First-principles data

hybrid DFT (HSE06) gives SrGe₇N₁₀ (Pc, No. 7) a theoretical Eg of 3.71 eV. DFT (r2SCAN) predicts that Li₂Ti₃O₆ (I4₁/amd, No. 141) has a theoretical Eg of 0.00 eV. DFT (r2SCAN) predicts that HfBi (P4/nmm, No. 129) has a theoretical Eg of 0.00 eV. DFT (r2SCAN) gives LiMgTi₄N₆ (Pmmm, No. 47) a theoretical Eg of 0.00 eV. hybrid DFT (HSE06) gives Ga₄Al₂P₄S₃ (Cmc2₁, No. 36) a theoretical Eg of 3.00 eV. G0W0 with spin-orbit coupling predicts that SrB₂O₄ (Pccn, No. 56) has a theoretical Eg of 8.67 eV. HSEsol gives MgZn₄Be₃Te₈ (P4̄, No. 81) a theoretical Eg of 2.79 eV. hybrid DFT (HSE06) predicts that Zr₃Pt₃Sb₄ (I4̄3d, No. 220) has a theoretical Eg of 1.09 eV.